First-principles data

## (111) face of Ge with one Ge–H bond per top-layer atom, ordered monolayer of the alkyne C12H5F17 (Ge-H* + R-C≡CH → Ge-CH=CHR*, R = 1H,1H,2H,2H-perfluorodecyl), 3.61 molecules per nm², 2 per cell
rev-vdW-DF2 results
remark: this kind of calculation missed its lab check; such changes were mostly too negative
change in work function on coating (the step in the vacuum level, with no band bending): 0.78 eV

## β-phase Ga₂O₃ (C2/m) doped on O sites to S/(S + O) = 1.11 at.% (6.3×10²⁰ S atoms/cm³), periodic array of neutral dopants, site beside 3 Ga (1 of them tetrahedral), at the undoped r2SCAN lattice, no spin-orbit coupling
r²SCAN results
remark: not checked against measurements
calculated mean energy of the impurity band in the gap (above the valence band edge): 0.33 eV
calculated bottom of the impurity band in the gap (above the valence band edge): 0.20 eV
calculated top of the impurity band in the gap (above the valence band edge): 0.46 eV
filling of the impurity band in the gap: 100 %
share on S of the impurity band in the gap: 30 %
share on S's neighbors of the impurity band in the gap: 6 %

## elementary step CH₃Cl* + * → CH₃* + Cl* on Ni₂Al₃(10-11) with Al termination
harmonic transition-state theory on optB88-vdW//rev-vdW-DF2 results
remark: the same calculation in rev-vdW-DF2 missed its lab check on barriers
log10 of the forward rate constant in s⁻¹ (200 °C): 11.6
log10 of the forward rate constant in s⁻¹ (300 °C): 11.8
log10 of the forward rate constant in s⁻¹ (400 °C): 12.0
log10 of the backward rate constant in s⁻¹ (300 °C, per site at unit coverages): -12.0
log10 of the reaction probability per collision from the gas (300 °C): 0.0

## lone Mn ad-atom on Al(110)
r2SCAN+rVV10 results
remark: this method missed its lab check on barriers; the adatom is metastable, as it's lower once it enters or rearranges the surface
hopping diffusion barrier in the easiest direction: 0.559 eV
hopping diffusion barrier in the second easiest direction: 1.226 eV
barrier for exchange with a surface atom: 0.433 eV

## zinc-blende InP (F-43m), Hf on In's site, charge +1
r²SCAN results
Bader charge of P (mean over 4 atoms 2.5 Å from the defect's centre): -1.04 e
Bader charge of In (mean over 12 atoms 4.2 Å from the defect's centre): 0.83 e

## gallium zinc oxide (amorphous, 5 Ga per 1 Zn), Ga atom (bonded to 4 O at 1.79 to 1.88 Å) (the higher in coupling of 2 such), defect-free, quenched sample 8
r2SCAN with semicore states results
remark: such values missed their lab check; a learned potential made the glass
quadrupole coupling C_Q of ⁷¹Ga: -20.3 MHz

## the aqueous equilibrium [Pt(OH)4(H2O)2] + C3H4N2 ⇌ [Pt(C3H4N2)(OH)4(H2O)] + H2O, ligand, in any protonation state: imidazole
r2SCAN-D4/SMD//B3LYP-D4 with no outer waters results
remark: not checked against measurements, and ωB97M-V/SMD's mean absolute error on binding constants is 9.3 log units
log10 of the equilibrium constant at 25 °C: 11.5

## a shorted capacitor of polar (Pca21) Hf0.5Zr0.5O2 (001) between Ti-ended TiN(111) electrodes, 8 cation planes thick, ordered alloy, rock-salt TiN strained to fit the film, abrupt single-domain model, polarization counted from cubic fluorite, with Sc in place of all the outermost cations and 1/2 O removed for each outermost cation at its top interface, at the bottom electrode
r2SCAN+rVV10 results
remark: this method missed its lab check; electrons in the film probably pin an interface's barrier; includes any change in the interface's bonding
change in the electron barrier on polarization switching (pointing away from the electrode minus toward it): 0.45 eV